DFT results

(10$\bar{1}$2)-oriented AuBaSb surface [#194], terminated by AuSb over 2 Ba by r2SCAN+rVV10 → work function 3.41 eV
AlTaO4 [I41md], Si on Al's site by r2SCAN with HSE06 band edges (remark: further charges may be stable) → transition level above valence band (+1/0) 3.50 eV, transition level below conduction band (+1/0) 0.77 eV
K$_{3}$P$_{6}$N$_{11}$ [#213], substitutional C on the N site, Wyckoff position 8c at (0.2, 0.2, 0.2), chemical potentials set by the host's decomposition phases by r2SCAN with HSE06 band edges → formation energy with Fermi level in mid gap 1.11 eV
(110)-oriented In$_{5}$YSr$_{4}$ surface [#123], terminated by In5YSr4 over In5YSr4 by r2SCAN → tensile surface stress averaged over directions 0.6 N/m
(100)-oriented olivine-type MgLiAsO$_{4}$ surface, terminated by Mg over 2 O, from the bulk band edges by HSE06 → ionization potential 7.23 eV
Ba$_{2}$YbB$_{2}$O$_{6}$Cl [#11] by r2SCAN → formation energy -3.10 eV per atom
(001)-oriented ordered CuGa$_{0.5}$Al$_{0.5}$SeS surface [#5], terminated by CuGaSe$_{2}$ over CuAlS$_{2}$, from the bulk band edges by HSE06 → electron affinity 3.78 eV
Mg$_{2}$Si [#225], substitutional Cu on the Mg site, growth conditions most conducive to defect formation by r2SCAN with HSE06 band edges → formation energy with Fermi level in mid gap 1.22 eV
Bi$_{2}$Cs$_{3}$Br$_{9}$ [#164], Br self-interstitial by r2SCAN+rVV10 with HSE06 band edges → unpaired electrons (charge +1) 0.00, unpaired electrons (charge 0) 1, unpaired electrons (charge -1) 0.00
BaGe$_{2}$O$_{5}$ [#64], Ba self-interstitial by r2SCAN with HSE06 band edges → transition level above valence band (+2/+1) 2.37 eV, transition level below conduction band (+2/+1) 1.54 eV, transition level above valence band (+1/0) 2.88 eV, transition level below conduction band (+1/0) 1.03 eV
Mn$_{2}$VTi [#123], isolated Sn solute atom by r2SCAN (remark: it replaces Ti) → heat of solution at saturation 0.66 eV, change of volume 22.3 Å³ per solute atom
(001)-oriented Ruddlesden-Popper Zr$_{3}$Ba$_{4}$S$_{10}$ surface [#139], terminated by S over Ba by r2SCAN+rVV10 → outer atoms move out from slab middle (S) 0.01 Å
paralstonite Ba$_{0.5}$Ca$_{0.5}$CO$_{3}$, Ca-on-Ba antisite by r2SCAN with HSE06 band edges (remark: further charges may be stable) → zero phonon line (electron capture at charge +1) 4.99 eV, relaxation energy (electron capture at charge +1) 1.25 eV, mean phonon energy (electron capture at charge +1) 79 meV, classical barrier to nonradiative capture (electron capture at charge +1) 2.79 eV, emission peak if radiative (electron capture at charge +1) 3.74 eV, emission width at 300 K (electron capture at charge +1) 0.78 eV
hexagonal La2O3 [P-3m1], neutral La vacancy, La-rich by r2SCAN → formation energy 12.33 eV
Cd$_{2}$OSe [#122], Se-on-Cd antisite, growth conditions most conducive to defect formation by r2SCAN with HSE06 band edges (remark: further charges may be stable) → formation energy with Fermi level in mid gap 1.56 eV
zircon-type HfSiO$_{4}$, complex formed by the H interstitial and substitutional P on the Si site by HSE06 (remark: shallow levels aren't counted) → highest stable charge 2 e
(103)-oriented Cr$_{2}$SrAs$_{2}$ surface [#139], terminated by Cr over As by r2SCAN → moment within spheres of topmost atoms (Cr) 3.39 μB
CaFe$_{0.75}$V$_{0.25}$O$_{3}$ [#62], random mixed crystal by r2SCAN+U → formation energy -2.46 eV per atom
(001)-oriented NiYSi$_{3}$ surface [#65], terminated by NiSi$_{2}$ over YSi and, on the other side, terminated by YSi over NiSi$_{2}$ by r2SCAN → mean surface energy 1.77 J/m², mean tensile surface stress averaged over directions 1.5 N/m
chalcopyrite-type ZnGeP$_{2}$, H interstitial by r2SCAN with HSE06 band edges → transition level above valence band (+1/-1) 1.25 eV, transition level below conduction band (+1/-1) 0.64 eV
chalcopyrite SnZnN$_{2}$, N-on-Sn antisite, assuming phase equilibrium with the bulk decomposition products by r2SCAN with HSE06 band edges → formation energy with Fermi level at valence band top (charge +1) 5.34 eV
Co2Ni3Cu [P4/mmm], (100) surface, ending in half a plane of Ni over Co2Cu by r2SCAN → surface energy 2.46 J/m²
(100)-oriented Al$_{7}$Ni$_{3}$ surface [#229], terminated by half a plane of Al over NiAl$_{4}$ by r2SCAN → outer atoms move out from slab middle (Al) -0.28 Å
HfO2 [Pca21], Ti on Hf's site next to Zr on Hf's site by PBE0 (remark: the host may rearrange around Ti_Hf(+2)) → binding energy (positive if they attract) (Ti_Hf(+2) + Zr_Hf(0) → Ti_Hf–Zr_Hf(+2)) 0.00 eV
WY$_{6}$O$_{12}$ [#148], substitutional Cr on the W site by r2SCAN with HSE06 band edges (remark: further charges may be stable) → emission width at 300 K (electron capture at charge -1) 0.59 eV
RbF·H2O [Pnma], (101) surface, ending in F over RbH2, from the bulk band edges by r2SCAN → electron affinity 1.06 eV
post-perovskite MgGeO$_{3}$ [#63], substitutional Sb on the Ge site by DD-RSH-CAM (remark: further charges may be stable) → transition level above valence band (+1/-1) 5.58 eV, transition level below conduction band (+1/-1) 0.66 eV
Sc4Pt5In [P4/mmm], (100) surface, ending in Sc4In over 5 Pt by r2SCAN → work function 3.57 eV
PtFe$_{4}$ [#87], isolated Rh solute atom by r2SCAN (remark: it replaces Pt; with a chemical potential of -0.64 eV for the replaced atom) → heat of solution from its element -0.50 eV
(100)-oriented beta-K2SO4-type cesium tetrachlorozincate surface, Cs-terminated, with 2 Cl, Cl, Zn and Cs beneath, from the bulk band edges by r2SCAN+rVV10 → electron affinity 1.74 eV
bismuthinite (Bi$_{2}$S$_{3}$) [#62], H interstitial by HSE06 → transition level above valence band (+1/-1) 1.80 eV, transition level below conduction band (+1/-1) 0.19 eV
orthorhombic Ta$_{3}$N$_{5}$, substitutional Ru on the Ta site, frac. coords [0, 0.13, 0.56], Wyckoff symbol 8f by HSE06 → zero phonon line (hole capture at charge -1) 1.21 eV, relaxation energy (hole capture at charge -1) 0.47 eV, mean phonon energy (hole capture at charge -1) 71 meV, lower bound on the Huang Rhys factor (hole capture at charge -1) 6.6, classical barrier to nonradiative capture (hole capture at charge -1) 0.30 eV, emission peak if radiative (hole capture at charge -1) 0.75 eV